r2SCAN predicts that ordered RuAs₁.₅P₀.₅ [Pm, No. 6] has a non-polar reference's energy above the crystal of 531 meV/atom. r2SCAN predicts that InVO₂(SeO₃)₂ [Pm, No. 6] has a non-polar reference's energy above the crystal of 103 meV/atom. r²SCAN+rVV10 predicts that Ba₂BiInTe₅ [Cmc2₁, No. 36] has a non-polar reference's energy above the crystal of 105 meV/atom. r2SCAN predicts that B4C [Cm] has a non-polar reference's energy above the crystal of 550 meV/atom. r2SCAN gives CsIO₃ [R3m, No. 160] a non-polar reference's energy above the crystal of 417 meV/atom. r²SCAN+rVV10 gives Sr₂BiAlTe₅ [Cmc2₁, No. 36] a non-polar reference's energy above the crystal of 132 meV/atom. r2SCAN gives BaAlSiH [P3m1, No. 156] a non-polar reference's energy above the crystal of 104 meV/atom. r²SCAN+rVV10 gives Sr2MgBiSb [Cmc21] a non-polar reference's energy above the crystal of 54.5 meV/atom. r²SCAN+rVV10 gives La₂Se₂S [Cmc2₁, No. 36] a non-polar reference's energy above the crystal of 108 meV/atom. r2SCAN gives Cu₂MgSnSe₄ [Pmn2₁, No. 31] a non-polar reference's energy above the crystal of 157 meV/atom. r²SCAN+rVV10 predicts that W₂MoS₆ [P3m1, No. 156] has a non-polar reference's energy above the crystal of 91.0 meV/atom. r²SCAN+rVV10 gives HgCdS2 [P3m1] a non-polar reference's energy above the crystal of 80.5 meV/atom.